Task: estimate the DFT-PBEsol result for triclinic Cs₂CeI₃Br₃ (space group P1).
Answer: energy of mixing from Cs2CeBr6 and Cs2CeI6 in the P-3m1 structure 4.994 meV/atom

Q: What does MS2 give for monoclinic Cs₂CeI₅Br (space group Cm) (remark: doubtful: it includes the strain energy of another functional's geometry)?
A: The energy of mixing from Cs2CeBr6 and Cs2CeI6 in the P-3m1 structure is 2.149 meV/atom.

Task: estimate the MS2 result for monoclinic Cs₂CeIBr₅ (space group Cm) (remark: doubtful: it includes the strain energy of another functional's geometry).
Answer: energy of mixing from Cs2CeBr6 and Cs2CeI6 in the P-3m1 structure 3.858 meV/atom